compound & space group & case & functional & cell volume per atom [Å3/atom] \\
\hline
rhombohedral KLuTe$_2$ & R$\bar{3}$m & - & AM05 & 33.5 \\
monoclinic SnPbGe$_3$Si$_3$ & Pm & -1.6% biaxial strain parallel to (001) & DFT (PBEsol) & 24.4 \\